DFT results

| compound | space group | system | functional | remark | result |
|---|---|---|---|---|---|
| MgBe5S2Te4 | P3m1 | +3% uniaxial strain along [0001], other dimensions held | MVS | - | calculated Eg (direct) 1.748 eV |
| ordered In0.5Ga0.5N | P3m1 | -1% uniaxial strain along [0001] | DFT (PBEsol) | without LO-TO splitting | highest phonon wavenumber at q = 0 (without LO–TO splitting) 653 cm-1 |
| barium niobium tin oxide (Ba3NbSn2O9) | P-3m1 | - | SCAN | - | density of electronic states g(E) within roughly 0.4 eV on either side of the Fermi level 0.244 states/eV per atom |
| cesium lithium cadmium telluride (CsLiCdTe2) | I-4m2 | - | DFT (PBEsol) | - | elastic stiffness coefficient c13 12.45 GPa; elastic stiffness coefficient c33 29.97 GPa; elastic stiffness coefficient c44 11.60 GPa; Poisson's ratio from the Hill-averaged bulk and shear moduli 0.247; longitudinal wave velocity of the polycrystalline aggregate 2.682 km s⁻¹; shear sound speed (polycrystalline) 1.554 km s⁻¹ |